Calculated properties

We ran r2SCAN+rVV10 on one triplet O2 molecule in a-Na2Si2O5 (at one cell's bottleneck, in a ring of 4 Na, 2 Si and 6 O atoms, centred 1.42 Å from the nearest atom of the undisturbed glass, closest contact O to O 2.56 Å, at the transition state) (remark: a learned potential made the glass; bonds of the glass change; the search can miss sites where the gas takes an electron or reacts) and found that its highest harmonic eigenfrequency of the guest with the glass immobilised is 1620 cm-1, its 2nd largest harmonic wavenumber of the guest species with the host immobilized is 210 cm-1, its 3rd largest harmonic wavenumber of the guest species with the host immobilized is 170 cm-1, its harmonic vibrational frequency of the guest's 4th highest mode with the glass atoms frozen is 140 cm-1 and its harmonic vibrational frequency of the guest's 5th highest mode with the glass atoms frozen is 120 cm-1. We ran DFT (r2SCAN) on a Zn atom (bonded to 4 O; 3.96 Å from the defect) at an O vacancy (charge +2; the missing O was bonded to 1 In, 1 Ga and 1 Zn; nearest metals Zn at 2.5 Å, In at 2.8 Å, Ga at 2.9 Å, Ga at 3.2 Å and Zn at 3.3 Å) in amorphous In-Ga-Zn oxide (In:Ga:Zn = 1:2:1) (remark: such values missed their lab check; a learned potential made the glass) and found that its ⁶⁷Zn quadrupole coupling C_Q (eQV_zz/h) is 27.3 MHz and its quadrupole asymmetry parameter η is 0.26. When polar orthorhombic (Pca21) ZrO2 with Al on 12.5% of the cation sites and compensating vacancies on 3.12% of the O sites, with the dopants clustered on neighbouring sites (stress-free, Zr28Al4O62 cell, single domain, axis 1 the long one and 3 along the polarization as counted from fluorite) is calculated with hybrid DFT (HSE06) (remark: not checked against measurements), the elastic stiffness C44 is 73 GPa, the elastic stiffness C55 is 26 GPa and the elastic stiffness C66 is 88 GPa. We ran DFT (r2SCAN) on boron at an interstitial site in Al2Au (Fm-3m) (energetically preferred kick-out site, B on the Au site with the Au atom pushed off-lattice, B coordinated by 8 Al) and found that its B vibrational energy ħω (lowest of three modes, frozen host lattice) is 40 meV, its B LVM energy (middle of 3 modes, fixed host) is 40 meV and its highest of the three localised-mode energies of boron (frozen host) is 43 meV. When a Ti atom (bonded to 4 Cl, and to 2 O of the surface) of intact adsorbed TiCl4 on pristine am-Al2O3 surface (areal coverage of 0.90 per square nanometer) is calculated with HSE06 ΔSCF on r2SCAN+rVV10 geometries (remark: its lab check passed, but had no case like this; one small patch, and a learned potential made the glass; its calibration, in a metal, may not carry over; at best metastable, as a reacted form is lower; less sure, as electrons probably drifted into a level that the hole pulls down; less sure for a transition metal in a compound), the Ti 2p3/2 binding energy (referenced to the vacuum level of the adsorbate-free surface, calibrated to one measured line) is 464.29 eV. We ran DFT (LDA) on N-doped Pca2₁ Hf0.5Zr0.5O2 with N substituting on 3.12% of the anion sublattice and compensating O vacancies on 1.56% of O sites ((111)-oriented film at -2% biaxial strain, single Hf16Zr16O61N2 special quasirandom structure, lowest unconstrained polarization-switching path found for 32 formula units) (remark: not checked against measurements) and found that its energy barrier for polarization reversal is 32.2 meV per formula unit. When In on Zr's site in monoclinic ZrO2 (P21/c) (charge +1, spin 1, about C1 symmetry, nucleus: In with 6 O at 2.08 to 2.34 Å, part of the defect, 2.21 Å from the atom with the most spin) is calculated with DD-PBE0 on HSE06 geometries (remark: a lower, rearranged state exists), the e²Qq/h of ¹¹⁵In is 130 MHz and the N↑ − N↓ in the atom's Voronoi cell is -0.003 electrons. We ran DFT (r2SCAN) on substitutional Co on Mo sites at the (114)[1-10] symmetric tilt grain boundary of C11b-MoSi2 (1 solute atom per 0.81 nm²) (remark: not checked against measurements; the host has moments that may be an artifact; the fracture surfaces are metastable) and found that its solute-induced change in the work of separation per solute atom in the Rice-Wang model, lowest-energy site on either fracture surface (negative = embrittling) is -1.15 eV, its ΔW_sep per unit area with the solute on its preferred fracture surface, at the most stable site is -0.23 J m-2 and its fracture-surface segregation energy, lowest over the sites of both surfaces, relative to substitutional solute in bulk MoSi2 (negative = attractive) is -2.89 eV. When Hf0.75Zr0.25O2:Sr (Pca2₁, 6.25% cation-site substitution, 3.12% of O sites vacant for charge balance) (unstressed, one Hf23Zr7Sr2O62 SQS, uniform polarization inversion, SA-type oxygen displacement across the cation planes, Pbcm structure on the path) is calculated with r2SCAN+rVV10, the average displacement of the anions with respect to the cations is 0.674 Å and the path-averaged Z* per anion is -2.02 e. We ran PBEsol on HSE06 geometries on Pb on Zn's site in wurtzite ZnO (P63mc) (charge +1, spin 1/2, about C3v symmetry, nucleus: Zn with 4 O at 1.95 to 2.00 Å, 3.32 Å from the atom with the most spin, mean of 3 alike) and found that its zinc-67 nuclear quadrupole coupling constant (NQCC) is 9.87 MHz and its N↑ − N↓ in the atom's Voronoi cell is 0.002 electrons. When a Ga atom (neighbours O at 1.83, 1.86 and 1.87 Å; H at 1.58 Å; nearest metal Ga at 2.93 Å; 1.58 Å from the defect) at an O vacancy holding two H (charge 0; as two H on metals; the missing O was bonded to 3 Ga; nearest metals Ga at 1.9 Å, Ga at 2.0 Å, Ga at 2.1 Å, Ga at 3.7 Å and Ga at 3.9 Å) in a-InGaO (In:Ga = 1:5) is calculated with DFT (r2SCAN) (remark: such values missed their lab check; a learned potential made the glass), the ⁷¹Ga NMR quadrupolar coupling parameter C_Q is -19.4 MHz and the quadrupole asymmetry parameter η is 0.16. We ran DFT (r2SCAN) on an In atom (bonded to 6 O at 2.13 to 2.36 Å) in a-InZnO (In:Zn = 1:3) (quenched structure 7, no defects) (remark: such values missed their lab check, which had only other elements; a learned potential made the glass) and found that its ¹¹⁵In quadrupolar coupling constant C_Q is -104 MHz and its quadrupole asymmetry parameter η is 0.43. We ran ωB97M-V/SMD//B3LYP-D4 on Ge–O scission in SiGe oxide by F⁻(aq) (cluster model: Ge(OH)3-OSiH3) (4 extra explicit H2O, [etchant] = 1 M, associative pathway) (remark: this method missed its lab check; the change with temperature is unreliable) and found that its Gibbs free energy barrier at 80 °C (largest rise from the reactants or any preceding minimum) is 66.6 kJ mol⁻¹ and its log₁₀(k_TST/s⁻¹) per bond (80 °C, [etchant] = 1 M) is 3.0. When the gas-phase dissociative electron attachment e⁻ + TeMe(OtBu) → Te(OtBu)⁻ + CH3 is calculated with CCSD(T)//ωB97X-D3(BJ) (remark: not checked against measurements), the thermochemical threshold at 0 K is 0.36 eV. We ran hybrid DFT (HSE06) on the sulfur–tin complex (S_{O}–Sn_{Si}) in α-quartz SiO2 (charge +3, spin 1/2, about C1 symmetry, nucleus: O with 2 Si at 1.59 to 1.63 Å, 3.91 Å from the atom with the most spin) and found that its ¹⁷O principal hyperfine coupling constant (smallest in magnitude) is -0.89 MHz, its intermediate-magnitude principal value of the ¹⁷O hyperfine tensor is -0.94 MHz, its principal component of A(¹⁷O) with the largest absolute value is -3.31 MHz and its core-polarization contribution to the ¹⁷O isotropic hyperfine coupling constant is 0.49 MHz. When Si substituting for P at the Ga core of the full 60° dislocation in GaP (F-43m) (Burgers vector 1/2⟨110⟩, line along ⟨110⟩, glide plane (111), core structure: glide set, with a 5/7 ring and a single period, one defect per 15.4 Å of line) is calculated with HSE06 on r2SCAN geometries (remark: not checked against measurements), the most stable charge state at the dislocation core with the Fermi level at mid-gap is -1 e, the ground-state charge of the defect in bulk material away from the dislocation, E_F at the middle of the band gap is -1 e and the Fermi level above the bulk VBM at which the defect in the bulk changes between charge states 0 and -1 is 0.14 eV. When the reaction SiH3Cl* → SiH2Cl* + H* on Ni/Si-terminated NiSi(111) precovered with 6.9 Cl per nm² (1.16 nm² cell) is calculated with r2SCAN+rVV10//rev-vdW-DF2 (remark: not checked against measurements; the layer rearranges into a higher form than its reference, and a lower one may exist), the ΔE_rxn (species adsorbed separately) is -0.29 eV. We ran HSE06 ΔSCF on r2SCAN+rVV10 geometries on an N atom (in C4H13N2Si; bonded to 2 C and Si, and to Hf of the surface) of reacted SiH(NMe2)3 (split into C4H13N2Si (on Hf and O) and C2H6N (on Hf)) on pristine (001) facet of m-HfO2 (areal coverage of 0.95 per square nanometer) (remark: not checked against measurements; the surface is metastable, as it has a lower form; other products may be lower) and found that its chemical shift ΔE_b of the N 1s core level relative to N with 2 C and one Si as bonded neighbours in an isolated HSi(NMe2)3 molecule is 0.76 eV. We ran hybrid DFT (HSE06) on the aluminum–nitrogen complex (Al_{Sc}–N_{O}) in cubic Sc2O3 (most stable geometry for each charge state) (remark: the supercell may bias an open shell's anisotropy; not checked against measurements) and found that its lowest eigenvalue of the elastic dipole tensor in charge state 0 (positive for lattice expansion) is -8.4 eV, its intermediate principal elastic dipole component, charge 0 (sign convention: positive = expansive) is -7.5 eV and its elastic dipole tensor, max. principal value (q = 0, > 0 for expansion) is -4.0 eV. We ran r2SCAN+rVV10 with HSE06 band edges + a polaron self-interaction correction on a substitutional bismuth impurity at the magnesium site in ordered Mg0.5Zn0.5Se (P-4m2) (ordered phase of the alloy) and found that its zero-phonon line for hole capture in charge state 0 is 2.07 eV, its E_rel (h⁺ capture at q = 0) is 0.76 eV, its mean phonon energy ħω for hole capture at q = 0 is 15 meV, its Huang–Rhys factor S (lower bound, hole capture, q = 0) is 51.2, its classical hole capture barrier from the configuration coordinate diagram (initial charge 0) is 0.56 eV and its emission FWHM at 300 K for hole capture in charge state 0 is 0.47 eV. We ran HISS on a substitutional hafnium impurity at the lanthanum site in hexagonal La2O3 (total spin moment of 1 μB in the 0 charge state and 0 μB in the -1 charge state, with a metastable structure in the 0 charge state) (remark: one charge is never the lowest (negative U); the host also self-traps holes; such values missed their lab check) and found that its vertical emission energy for radiative hole capture at charge state -1 is 4.62 eV. When the C54 TiSi2(001)/TiN(111) (N-terminated) coincidence interface with Si at a substitutional Ti site (one antisite atom per 1.38 nm², matched at 7:19 surface cells, rotated by 4.2°, TiN strained by -3.1% and -3.6%, with a the shortest axis and c the longest) is calculated with DFT (r2SCAN) (remark: this method missed its lab check; an idealized interface, with no sites tried inside the TiN; may depend strongly on the coverage; the fracture surfaces are metastable; the host has moments that may be an artifact; the conductor would break within itself first), the Rice–Wang change in the work of separation per antisite atom on the TiSi2 fracture surface (negative if embrittling) is -2.13 eV and the work-of-separation change per unit area with the antisite atom on the TiSi2 fracture surface is -0.25 J m-2. When a free-standing 0.44 nm diameter [100] nanowire of TaC (Fm-3m) (6 atoms per repeat, as Ta3C3) is calculated with DFT (r2SCAN), the fraction of bulk bonds broken in the ideal cut (bond cutoff 2.68 Å) is 44 % and the proportion of under-coordinated atoms in the unrelaxed, as-cut geometry is 100 %. When Si-site Cu at the Si core of the 90° Lomer dislocation in SiC (F-43m) (Burgers vector 1/2⟨110⟩, line along ⟨110⟩, glide plane (001), core structure: 5/7 ring, one defect per 12.3 Å of line) is calculated with dielectric-dependent r2SCAN hybrid on r2SCAN geometries (remark: the same calculation in r2SCAN missed its lab check in Si; the crystal between the cell's cores is strongly sheared), the binding energy to the dislocation (positive = attractive) for a mid-gap Fermi level, charge state -1 at the core and 0 in the bulk is 1.24 eV.